Computed values

## Si–Si bond cleavage in the silicon cluster model Si(OH)$_{3}$-SiH$_{3}$ by HF$_{2}$⁻ in the presence of NH$_{4}$⁺ in aqueous solution, 3 extra explicit H2O, [preassociated etchant] = 1 M, associative mechanism
ωB97M-V/SMD//B3LYP-D4 results
remark: this method missed its lab check
Gibbs energy barrier at 25 °C (largest rise from the reactants or any minimum reached first): 73.9 kJ/mol
log10 of the Eyring rate per bond in s⁻¹ (25 °C, 1 mol/L of preassociated etchant): -0.1

## Zr–O bond cleavage in ZrF$_{3}$-OZr(OH)$_{3}$ (a cluster model of ZrO$_{2}$) by HF together with H$_{3}$O⁺ in aqueous solution, microsolvated by 3 additional waters, etchant at 1 mol L⁻¹ with its components already associated, alternative to the lowest-energy path found, new group first adds to the metal
r2SCAN-D4/SMD//B3LYP-D4 results
remark: this method missed its lab check; the metal has fewer neighbors than in many solids, so may react far more easily than its film; the metal may hold too few waters; ωB97M-V's barriers on metals are below measured ones; forms with a further bridge, which can be much lower, were left out
Gibbs energy barrier at 25 °C (largest rise from the reactants or any minimum reached first): 54.3 kJ/mol

## Si–Si bond cleavage in the silicon cluster model SiH(SiH$_{3}$)$_{2}$-SiH$_{3}$ by HF and H$_{3}$O⁺ in aqueous solution, 3 additional explicit water molecules, 1 M preassociated etchant, direct pathway without an adduct, not the lowest pathway found
r2SCAN-D4/SMD//B3LYP-D4 results
remark: this method missed its lab check
Gibbs energy barrier at 25 °C (largest rise from the reactants or any minimum reached first): 151.9 kJ/mol

## breaking of the Y-O bond by H$_{3}$PO$_{4}$(aq) in yttrium silicate modeled as the cluster Y(OH)$_{2}$(H$_{2}$O)-OSi(OH)$_{3}$, +3 explicit H₂O, c(etchant) = 1 mol/L, metal first coordinates the entering group, alternative to the most favorable path found
ωB97M-V/SMD//B3LYP-D4 results
remark: this method missed its lab check; the metal has fewer neighbors than in many solids, so may react far more easily than its film; the metal may hold too few waters; ωB97M-V's barriers on metals are below measured ones; forms with a further bridge, which can be much lower, were left out
Gibbs energy barrier at 25 °C (largest rise from the reactants or any minimum reached first): 60.0 kJ/mol

## the aqueous cleavage of the Hf-O bond of Hf(OH)3-OZr(OH)3 (a cluster model of doped or mixed HfO2) by F⁻, 3 further explicit waters, etchant at 1 mol/L, a path on which the metal first binds the new group
LC-ωPBE-D3(BJ)/SMD//B3LYP-D4 results
remark: this method missed its lab check; the metal has fewer neighbors than in many solids, so may react far more easily than its film; the metal may hold too few waters; ωB97M-V's barriers on metals are below measured ones; forms with a further bridge, which can be much lower, were left out
Gibbs energy barrier at 25 °C (largest rise from the reactants or any minimum reached first): 59.7 kJ/mol
log10 of the Eyring rate per bond in s⁻¹ (25 °C, 1 mol/L of etchant): 2.3

## the aqueous cleavage of the Si-N bond of SiH(OH)2-NHSiH3 (a cluster model of silicon nitride) by OH⁻, 3 further explicit waters, etchant at 1 mol/L, an alternative to the lowest path found, associative path
ωB97M-V/C-PCM//B3LYP-D4 results
remark: this method missed its lab check; ωB97M-V's Si-N barriers are far below those from measured etch rates
Gibbs energy barrier at 25 °C (largest rise from the reactants or any minimum reached first): 49.3 kJ/mol

## aqueous cleavage of the Si-Si bond of SiH-Si across the dimer of a nine-atom cage cut from Si(100) and capped with H (a cluster model of silicon) by HF, 3 extra explicit H2O, [etchant] = 1 M, direct route, no adduct
LC-ωPBE-D3(BJ)/SMD//B3LYP-D4 results
remark: this method missed its lab check; rough, as its top isn't a saddle
Gibbs energy barrier at 25 °C (largest rise from the reactants or any minimum reached first): 115.8 kJ/mol
log10 of the Eyring rate per bond in s⁻¹ (25 °C, 1 mol/L of etchant): -7.5

## aqueous cleavage of the Si-O bond of Si(CH3)3-OSiH3 (a cluster model of a low-k organosilicate) by water (helped by NH4⁺), 3 extra explicit H2O, [etchant] = 1 M, direct route, no adduct
r2SCAN-D4/SMD//B3LYP-D4 results
remark: this method missed its lab check
Gibbs energy barrier at 25 °C (largest rise from the reactants or any minimum reached first): 117.4 kJ/mol
log10 of the Eyring rate per bond in s⁻¹ (25 °C, 1 mol/L of etchant): -7.8